Formula, Symmetry, System, Functional, Calculated band gap [eV]
In4GaP2Sb3, R3m, -, PBE, 0.00
GaTe, -, "sheet, +3% uniaxial strain in its plane, at right angles to a shortest lattice vector", r2SCAN, 1.62